DFT results

At the r²SCAN+rVV10 level, Na$_{2}$NpBr$_{6}$ (P4$_{2}$/mnm) shows a J$_{s}$ of 0.12 T.
According to r2SCAN, SrAu4Zn (C2/m) has a ρλ product along the least favorable axis of 20.8 ×10⁻¹⁶ Ω m².
At the r2SCAN level, La$_{5}$NiPb$_{3}$ (P6$_{3}$/mcm) shows a La–Ni nearest-neighbor distance of 2.91 Å and a La–Pb nearest-neighbor distance of 3.36 Å.
According to r2SCAN, Gd$_{4}$Ni$_{2}$Zn$_{3}$ (P2/m) has a closest Ni–Ni contact distance of 2.44 Å, a Gd–Ni nearest-neighbor distance of 2.67 Å, a Ni–Zn nearest-neighbor distance of 2.72 Å and a closest Zn–Zn contact distance of 2.78 Å.
According to r²SCAN+U, Co$_{2}$O(CO$_{3}$)$_{2}$ (C2) has a largest on-site spin moment (sphere-integrated) of 2.73 μB, an average spin splitting within 1 eV below the valence band maximum of 0.025 eV, a mean spin-splitting energy over the first 1 eV of the unoccupied bands of 0.009 eV and an energy by which the best altermagnetic configuration is favored over the best non-altermagnetic one of 0.7 meV per magnetic atom.
At the r²SCAN+rVV10 level, Y3Te4 (I4/mmm) shows an Y–Te nearest-neighbor distance of 3.02 Å.
At the r2SCAN level, FeRh$_{2}$Zn (P4/mmm) shows a local magnetic moment on Fe of 3.43 μB, a local magnetic moment on Rh of 0.69 μB and a local magnetic moment on Zn of -0.03 μB.
According to r2SCAN, Y2Au5Al8Si2 (Cmmm) has an Y 4d partial density of states at the Fermi level per eV per Y atom of 0.71, an Au 5d partial density of states at the Fermi level per eV per Au atom of 0.061, an Al 3p partial density of states at the Fermi level per eV per Al atom of 0.32 and a Si 3p partial density of states at the Fermi level per eV per Si atom of 0.20.
At the r2SCAN level, Y$_{4}$FePd (C2/c) shows an E$_{form}$ of -0.21 eV atom⁻¹.
At the r2SCAN level, Mg$_{2}$Co$_{2}$Ga (P4/mbm) shows a logarithmic volume derivative of the magnetic moment of 1.16 and a bulk modulus under hydrostatic loading of 91.8 GPa.
At the r2SCAN level, Rb$_{4}$SiO$_{4}$ (C2/c) shows a CBM effective mass of 0.47 m_e.
According to r²SCAN+rVV10 shifted to the HSE06 gap, C22H26Cl2N6Pd (P-1) has a direct absorption edge (α = 1 μm⁻¹) of 4.19 eV, a computed absorption onset energy minus bandgap of 0.13 eV, a direct absorption edge (α = 10 μm⁻¹) of 4.28 eV, an optical absorption coefficient for vertical transitions at a wavelength of 589 nm of 0.00 per μm and an ideal solar conversion efficiency of a 0.5 micron thick PV cell without phonon-assisted absorption of 0.0 %.